First-principles data

- (0001)-oriented α-quartz (SiO<sub>2</sub>) with 9.7 × 10¹⁴ geminal surface hydroxyls per cm², etch step (*O)Si(OH)3 + H3PO4(g) → *OH + Si(OH)3(OPO(OH)2)(g) (H3PO4 breaking the last Si-O back bond; once the site has reacted with 1 H2O), 1.44 nm² surface cell: HSE06-D3(BJ)//r²SCAN+rVV10 (remark: r2SCAN+rVV10 missed its lab check on barriers; a barrierless path may exist; a higher saddle may lie on the way) activation barrier (from the adsorbed state) 1.58 eV, transition-state energy (relative to the separated reactants) 0.39 eV, reverse barrier (from the adsorbed products) 1.28 eV, overall barrier (largest rise from any state to a later one, desorption included) 1.76 eV
- Si(100)-(2×1), with one H on each dimer atom, etch step (*Si)2(*SiH)SiF + HF(g) + H2O(g) → (*Si)2SiF2 + *SiH2 + H2O(g) (HF breaking the Si-Si dimer bond, with H2O as the proton's relay), 1.18 nm² cell: r²SCAN+rVV10 (remark: this method missed its lab check on barriers) activation barrier (from the adsorbed state) 1.01 eV, transition-state energy (relative to the separated reactants) 0.17 eV, reverse barrier (from the adsorbed products) 2.00 eV